Computed values

Crystal; Symmetry; Case; Functional; avg. NN distance rNN [Å]; Height difference between the highest and lowest nuclei in the film [Å]; Shortest interatomic distance [Å]
TaNb6Mo2; C2/m; (100) surface, 14.6 Å film; r²SCAN; 2.725; 13.11; 2.620